Relaxed structures from a DFT study of N on P's site next to Si on Ga's site in GaP (F-43m)

They can include metastable forms, forms that only their symmetry keeps from distorting, and reference structures, such as a clean host or a free molecule. Many lattices were held, and may come from another functional. Learned potentials proposed many of the starting structures, and made any amorphous part.

A supercell with the defect (107 Ga, 1 N, 107 P and 1 Si atoms, charge -1), relaxed in r2SCAN:
216
Lattice="0 0 16.3558 0 16.3559 0 -16.3559 0 0" pbc="T T T"
Ga -8.153 2.728 0.004
Ga -2.711 2.745 0.011
Ga -16.263 5.5 0.039
Ga -5.399 5.514 0.003
Ga -13.678 8.085 0.039
Ga -8.174 8.181 0.006
Ga -2.454 8.249 0.03
Ga -0.07 10.632 0.029
Ga -10.923 10.889 0.011
Ga -5.365 10.882 0.05
Ga -2.704 13.543 0.05
Ga -13.692 13.577 0.003
Ga -8.153 13.608 0.014
Ga -10.905 16.331 0.004
Ga -5.43 16.331 0.014
Ga -0.003 16.352 0.006
N -1.028 9.206 0.956
P -12.255 4.077 1.348
P -4.007 6.922 1.334
P -15.099 12.185 1.334
P -9.521 1.343 1.361
P -14.995 1.367 1.359
P -4.081 1.369 1.364
P -6.784 4.124 1.353
P -1.348 4.123 1.35
P -9.545 6.817 1.359
P -12.301 9.525 1.35
P -6.806 9.545 1.367
P -9.547 12.259 1.364
P -6.764 14.942 1.386
P -12.301 14.962 1.353
P -1.367 14.984 1.367
P -15.099 6.921 1.463
P -3.934 12.112 1.48
Ga -13.675 5.497 2.615
Ga -2.724 0 2.728
Ga -10.898 2.72 2.712
Ga -5.437 2.749 2.72
Ga -0.006 2.747 2.713
Ga -8.176 5.459 2.72
Ga -2.71 5.518 2.697
Ga -10.925 8.184 2.713
Ga -5.439 8.194 2.731
Si -0.834 9.012 2.658
Ga -13.695 10.887 2.697
Ga -8.178 10.902 2.728
Ga -5.371 13.549 2.737
Ga -10.927 13.614 2.72
Ga -0.015 13.617 2.731
Ga -8.152 16.33 2.723
Ga -13.637 16.354 2.72
Ga -2.564 10.742 3.042
P -1.375 7.04 3.93
P -15.218 9.553 3.93
P -14.993 4.127 4.046
P -12.305 6.815 4.045
P -12.277 1.373 4.078
P -6.816 1.382 4.08
P -1.362 1.372 4.081
P -9.551 4.099 4.078
P -4.067 4.129 4.07
P -6.81 6.82 4.082
P -9.55 9.54 4.081
P -12.307 12.245 4.07
P -6.83 12.276 4.098
P -14.998 14.988 4.082
P -9.56 14.994 4.08
P -4.098 15.007 4.098
P -4.198 9.545 4.206
P -1.367 12.376 4.206
Ga -0.01 5.569 5.319
Ga -13.747 8.188 5.319
Ga -10.915 0.01 5.444
Ga -5.463 0.017 5.45
Ga -0.005 0.005 5.444
Ga -8.188 2.737 5.444
Ga -2.722 2.75 5.435
Ga -13.652 2.754 5.424
Ga -10.932 5.474 5.424
Ga -5.452 5.456 5.448
Ga -8.183 8.183 5.444
Ga -10.928 10.9 5.435
Ga -13.634 13.629 5.448
Ga -8.195 13.641 5.449
Ga -2.774 8.173 5.47
Ga -5.523 10.934 5.519
Ga -16.351 10.952 5.47
Ga -2.756 13.701 5.519
P -1.353 4.159 6.741
P -12.337 9.531 6.74
P -14.996 1.376 6.797
P -9.547 1.369 6.81
P -4.087 1.383 6.807
P -12.276 4.098 6.795
P -6.819 4.093 6.81
P -15.022 6.844 6.776
P -9.554 6.817 6.797
P -4.103 6.802 6.84
P -1.385 9.562 6.807
P -14.98 12.281 6.84
P -9.561 12.265 6.807
P -4.112 12.29 6.845
P -12.271 14.997 6.81
P -6.826 15.004 6.816
P -6.857 9.54 6.855
P -1.362 15.035 6.855
Ga -0.008 2.764 8.13
Ga -13.646 5.469 8.139
Ga -10.942 8.186 8.13
Ga -13.638 0.009 8.17
Ga -8.185 0.007 8.181
Ga -2.731 0.035 8.199
Ga -10.913 2.735 8.167
Ga -5.454 2.732 8.178
Ga -2.721 5.446 8.175
Ga -8.187 5.46 8.17
Ga -5.462 8.181 8.19
Ga -0.019 8.197 8.161
Ga -13.624 10.899 8.175
Ga -8.213 10.909 8.199
Ga -2.735 10.913 8.184
Ga -10.91 13.632 8.178
Ga -5.469 13.647 8.201
Ga -0.003 13.64 8.19
P -12.267 1.363 9.533
P -6.813 1.364 9.545
P -1.353 1.393 9.538
P -14.993 4.096 9.513
P -9.541 4.089 9.533
P -4.082 4.083 9.546
P -12.273 6.815 9.513
P -6.821 6.811 9.548
P -1.362 6.817 9.532
P -14.995 9.54 9.532
P -9.571 9.531 9.538
P -4.094 9.544 9.547
P -12.261 12.26 9.546
P -1.366 12.272 9.547
P -14.989 14.999 9.547
P -9.541 14.991 9.545
P -6.832 12.269 9.554
P -4.091 15.01 9.554
Ga -10.905 -0.001 10.904
Ga -5.453 0.005 10.924
Ga -0.002 0.001 10.911
Ga -13.634 2.728 10.891
Ga -8.177 2.727 10.904
Ga -2.721 2.723 10.918
Ga -16.351 5.449 10.89
Ga -10.906 5.456 10.891
Ga -5.446 5.453 10.907
Ga -13.626 8.174 10.89
Ga -8.179 8.18 10.911
Ga -2.721 8.178 10.903
Ga -10.9 10.9 10.918
Ga -5.457 10.905 10.911
Ga 0 10.899 10.903
Ga -13.631 13.624 10.907
Ga -8.183 13.631 10.924
Ga -2.727 13.635 10.911
P -14.971 6.793 12.242
P -14.988 1.362 12.266
P -9.532 1.354 12.267
P -4.078 1.352 12.291
P -12.258 4.08 12.253
P -6.804 4.082 12.27
P -1.352 4.085 12.263
P -9.54 6.811 12.266
P -4.077 6.811 12.27
P -12.263 9.53 12.263
P -6.794 9.533 12.29
P -1.352 9.531 12.264
P -14.989 12.255 12.27
P -9.53 12.256 12.291
P -4.087 12.265 12.269
P -12.26 14.982 12.27
P -6.808 14.986 12.286
P -1.355 14.972 12.29
Ga -16.346 2.727 13.637
Ga -10.897 2.719 13.627
Ga -5.441 2.726 13.647
Ga -13.616 5.438 13.629
Ga -2.706 5.449 13.63
Ga -8.165 5.452 13.629
Ga -16.328 8.15 13.609
Ga -10.905 8.168 13.637
Ga -13.627 10.884 13.63
Ga -2.721 10.899 13.629
Ga -10.903 13.619 13.647
Ga -13.63 16.343 13.629
Ga -8.172 16.35 13.643
Ga -5.399 8.182 13.666
Ga -8.154 10.896 13.659
Ga -5.44 13.618 13.651
Ga -0.004 13.577 13.666
Ga -2.718 16.332 13.659
P -12.256 1.343 14.988
P -6.796 1.346 15.007
P -1.361 1.366 15
P -14.978 4.08 14.992
P -9.521 4.078 14.988
P -4.078 4.102 14.999
P -12.258 6.8 14.992
P -6.804 6.827 14.993
P -1.308 6.773 14.967
P -14.951 9.486 14.967
P -9.544 9.539 15
P -3.996 9.52 15.044
P -6.767 12.238 15.033
P -1.342 12.174 15.044
P -12.28 12.256 14.999
P -4.06 14.945 15.033
P -15.005 14.982 14.993
P -9.524 14.974 15.007
Ga -13.617 2.718 16.345
Ga -10.896 5.439 16.345
